DFT results

With DFT (PBEsol), we obtain for the (001) surface of 3C-Ag (8.1 Å film) a surface energy of 1.1 J/m². Experimentally, Ag (Fm-3m) has a mean surface energy of 1.12 J/m² (at the melting point).

With PW91, we obtain for a neutral O vacancy (site 4 of 4) in NaLiI6O16 (space group P-4) (24-atom cell, from the pure elements) (remark: doubtful: it includes the strain energy of another functional's geometry) a formation energy E_f of 1.0 eV.

Calculations on Ga substituting for Fe (site 1 of 2) in Fe3Co5Pt2 (space group P4/mmm) (8.33% Ga) with DFT (PBE) yield a near-Fermi-level density of states (DOS, window half-width ≈ 0.4 eV) of 0.848 states/eV per atom, a spin polarization near the Fermi level of -53.71 %, a total spin moment ms of the cell of 67.68 μB and a max. atomic spin moment ms of 2.788 μB.

With r2SCAN meta-GGA, we obtain for the (100) surface of SrSnP (space group P4/nmm) (10.8 Å film) (remark: doubtful: it includes the strain energy of another functional's geometry) a surface energy of 0.7 J/m².